Simulation summary

| Formula | Case | Theory | Remark | Et − Ev (+1/0), 4H-SiC [eV] |
|---|---|---|---|---|
| a C dangling bond (backed by three Si) near the interface of SiO2 on the polar faces of 4H-SiC (model 3) | 1.0 Å into the 4H-SiC from interface 2, the C face, (000-1), of 4H-SiC against SiO2 | TASK | one site in one model; one charge is only metastable; the same calculation in HSE06 failed its lab check | -0.35 |